Computed values

Task: estimate the DD-r²SCAN result for the (Si_Ga + V_As) complex in GaAs (total magnetization (μB): 1 for q = +1, 0 for q = 0) (remark: one charge is never the lowest (negative U); such values missed their lab check).
Answer: reorganisation energy λ for q = +1, starting at the q = 0 equilibrium geometry 0.25 eV, Huang-Rhys parameter for charge state +1, from the relaxed geometry of charge state 0 15, effective mode energy in charge state +1, one-dimensional +1/0 configuration coordinate 16 meV, reorganisation energy λ for q = 0, starting at the q = +1 equilibrium geometry 0.34 eV, Huang-Rhys parameter for charge state 0, from the relaxed geometry of charge state +1 17 and effective mode energy in charge state 0, one-dimensional +1/0 configuration coordinate 20 meV

Q: What does optB86b-vdW on r²SCAN geometries give for Ge_i migration in TiSi2 (Fddd) (axes labelled in order of increasing length, a to c) (remark: not checked against measurements)?
A: The activation energy for migration in the [100] direction is 0.65 eV, the 3D migration barrier is 0.89 eV and the E_sol of Ge at the highest saddle point (μ_Ge = E_bulk) is 3.22 eV.

Q: What does HSE06-D3//r²SCAN+rVV10 give for iPrOH adsorbed on bare α-quartz SiO2(0001), closed by siloxane bridges (not dissociated, surface concentration 0.70E14 cm-2) (remark: not checked against measurements)?
A: The binding energy to the surface (negative if bound) is -0.35 eV.

Q: What does RPBE give for an N dangling bond (backed by three Ga) near the interface of SiO2 on the polar faces of GaN (1.0 Å into the GaN from interface 2, the N face, (000-1), of GaN against SiO2, total charge 0, reaction: among the atoms of N-H + H′2, a step that breaks H-H and forms N-H and Si-H) (remark: one path at one site in one model; not checked against measurements)?
A: The reaction energy, ΔE is 0.23 eV.

Q: What does RPBE//r²SCAN+rVV10 give for the reaction Br(g) → Br(surface) on Br/Ge(100), coverage 3.1 Br nm⁻², adsorbed on the clean p(2×2) buckled-dimer reconstruction (surface area of 1.28 nm² per cell) (remark: r2SCAN+rVV10 missed its lab check on metals)?
A: The avg. reaction energy, zero to current coverage is -2.63 eV.

Q: What does ωB97M-V//r²SCAN+rVV10 give for AsH3 adsorbed on non-crystalline Al2O3 with 7.2 surface OH groups per square nanometer (A = 1.11 nm² per cell) (remark: not checked against measurements; one patch of a glass that a learned potential made; the slab has a lower form)?
A: The adsorption energy for molecular (undissociated) adsorption, negative if favourable is -0.41 eV.

Task: estimate the PBEsol result for the Hf atom adsorbed on the Al-terminated (101) surface of D0_22 Al3Hf (ideal bulk truncation, energetically most favorable termination) (remark: the same calculation in r2SCAN missed its lab check on pure metals' adatoms; its lowest form is Hf on Al's site plus Al adatom).
Answer: hopping barrier along [010] 0.90 eV, E_a of diffusion ∥ [010], formation energy included, stoichiometric crystal at 300 °C 2.42 eV and E_m along [010] (from the lowest metastable state on the path) 0.33 eV

Task: estimate the r²SCAN + Kubo-Greenwood on PBEsol geometries result for randomly placed Ni vacancies in NiSi2 (Fm-3m) (2.9 defects per 100 lattice sites, i.e. 9% of the Ni sublattice, static lattice, directionally averaged) (remark: not checked against measurements).
Answer: ρ_0 30.4 μΩ cm and residual electrical resistivity normalized by defect concentration 10 μΩ cm per % of sites